Computed values

formula & symmetry & theory & result \\
\hline
Cr$_{2}$InB$_{2}$ & Cmmm & OFR2 & density of states N(E) averaged over approximately E$_{F}$ ± 0.4 eV 0.741 states/eV per atom \\
Ti$_{4}$Cr$_{4}$C$_{3}$N & I4mm & vdW-DF-cx & density of states N(E) averaged over approximately E$_{F}$ ± 0.4 eV 0.412 states/eV per atom \\
YZrAs$_{2}$ & C2/m & r²SCAN & density of states N(E) averaged over approximately E$_{F}$ ± 0.4 eV 0.395 states/eV per atom; Γ-point frequency of the computational cell's topmost phonon branch 232.8 cm-1 \\
TiTa5C6 & P-3m1 & r²SCAN & density of states N(E) averaged over approximately E$_{F}$ ± 0.4 eV 0.296 states/eV per atom \\